Calculations on the step from cyclo[CH(O)CHCHCHCHCH]* and O* (initial state) to cyclo[CCHCHCH(O)CHCH]* and OH* (final state) on the Ir(100) facet with RPBE//rev-vdW-DF2 (remark: not checked against measurements) yield an energy change of the surface reaction, each species adsorbed on its own of -0.08 eV.
With rev-vdW-DF2, we obtain for the reaction Cu(CH3CH(CH2)CH3)* → Cu(CH3C(CH2)CH3)* + H* on Al/Cu-terminated θ-CuAl2(101) (remark: this method puts whole depositions too far uphill; a bond is so stretched that an adsorbate may be little more than its pieces) an energy change of the surface reaction, each species adsorbed on its own of 0.13 eV.